With r2SCAN, we obtain for an O atom (neighbours Ga at 1.84 Å (which has 3 O), Zn at 1.95 Å (4 O), In at 2.16 Å (6 O); 3.06 Å from the defect) at an O vacancy (charge 0; the missing O was bonded to 1 In, 2 Ga and 1 Zn; nearest metals Ga at 1.7 Å, Zn at 1.8 Å, In at 2.4 Å, Ga at 2.5 Å and Ga at 3.4 Å) in InGaZnO4 in a low-density amorphous state at 5.53 g/cm³ (remark: not checked against measurements; a learned potential made the glass; with the core hole its sign may differ) an initial-state chemical shift of the O 1s binding energy from its mean in the defect-free film of -0.78 eV and a ΔEB(O 1s, initial state) with respect to the same site in the defect-free cell of -0.34 eV.